DFT results

| crystal | space group | system | functional | remark | result |
|---|---|---|---|---|---|
| BaCuDyTe3 | Cmcm, #63 | - | r2SCAN+rVV10 | - | mean on site force constant (Ba) 56 N/m; mean on site force constant (Dy) 101 N/m; mean on site force constant (Cu) 44 N/m; mean on site force constant (Te) 91 N/m |
| Ca2ZnSb2 | Cmc21 | electrons | r2SCAN with spin–orbit coupling | The undoped crystal's own electrons and holes change the coefficient by 10 μV/K or more up to 10¹⁸ per cm³ at 600 K and up to 10¹⁹ at 900 K, and the second set's often at heavier doping and lower temperature too. Those values hang on the gap, and on giving electrons and holes the same relaxation time. r2SCAN usually makes a gap too narrow. HSE06 gives these bands a gap of 0.49 eV | Seebeck coefficient at 600 K (doping 1e+18 per cm³) -233 μV/K; Seebeck coefficient at 600 K (doping 1e+19 per cm³) -280 μV/K; Seebeck coefficient at 600 K (doping 1e+20 per cm³) -116 μV/K |
| CdSnAsP | I212121 | - | r2SCAN with spin–orbit coupling | The undoped crystal's own electrons and holes change the coefficient by 10 μV/K or more up to 10¹⁸ per cm³ at 600 K and up to 10¹⁹ at 900 K, and the second set's often at heavier doping and lower temperature too. Those values, of which some even have their sign reversed, hang on the gap, and on giving electrons and holes the same relaxation time. r2SCAN usually makes a gap too narrow. HSE06 gives these bands a gap of 0.75 eV | undoped Seebeck coefficient with scattering by density of states (300 K) -624 μV/K; undoped Seebeck coefficient with scattering by density of states (600 K) -290 μV/K; undoped Seebeck coefficient with scattering by density of states (900 K) -182 μV/K |
| Hf | P6/mmm | at 600 K | DFT-r2SCAN | - | median speed (heat carriers along the best direction) 1.8 km/s; median lifetime (heat carriers along the best direction) 7.6 ps |